Computed values

compound; symmetry; case; theory; remark; result
Te; Pm-3m; -; LDA; doubtful; structural energy difference relative to the P3121 form 11.75 meV/atom
1T-SnSSe; -; -; r²SCAN+D3(BJ); -; "G_VRH 21.49 GPa; E_VRH 53.31 GPa; elastic stiffness c11 124.1 GPa; elastic stiffness c12 33.53 GPa; elastic stiffness c13 11.75 GPa"
Mo2SeTe3; -; sheet, -1% uniaxial strain along a shortest lattice vector; PET-OMAD-S (machine-learned potential); -; "total energy per atom referenced to zero strain 0.890 meV/atom; 2D uniaxial stress σ (positive in tension) -0.876 N/m"
BaPbSn2O6; I-42m; ε_biax = -1.5% in the (001) plane; SevenNet-0 (machine-learned potential); -; "total energy per atom referenced to zero strain 5.253 meV/atom; mean biaxial stress (tension positive) -3.912 GPa"